First-principles data

formula; space group; experimental value; method; remark; E_f [eV atom⁻¹]
Mn2CoMg; F-43m; -; RPA@PBEsol; doubtful: it includes the strain energy of another functional's geometry; 0.14
Pd3AuSn6; R-3m; -; PBEsol; -; -0.41
MgIn2ZrN4; Pmm2; -; PET-OMAD-S (machine-learned potential); -; -0.61
CuPdAu7; P-31m; -; MS2; doubtful: it includes the strain energy of another functional's geometry; -0.02
GaO4P; P6_222, No. 180; GaO4P (trigonal, P3121): formation enthalpy -1413 kJ/mol; HSE06; -; -2.28
AsLa3S; P2_1/m, No. 11; -; r2SCAN; -; -1.62
As4BePb2Zn; P1, No. 1; -; HSE06; doubtful: it includes the strain energy of another functional's geometry; -0.08
C2CsCu; P4_2/mmc, No. 131; -; r²SCAN+D3(BJ); -; 0.23
EuPd; Cmcm, No. 63; -; PBEsol; -; -0.70
AlBaIrO6; P-31c, No. 163; -; N12; -; -1.73
MoN2Sc; Pmm2, No. 25; -; RPA@r²SCAN; -; -0.94
AgCuBrI; P3m1; -; PBEsol; -; -0.33
C49 Si2Ti; -; Si2Ti (orthorhombic, Fddd): formation enthalpy -42.9 kcal/mol; RPA@r²SCAN; -; -0.47
CuPd2Sn4; C2/m, No. 12; -; optPBE-vdW; -; -0.24
AgCo2Zr2; Immm, No. 71; -; r2SCAN; -; -0.10
NbV3; P4/nmm, No. 129; -; RPA@r²SCAN; doubtful: it includes the strain energy of another functional's geometry; 0.05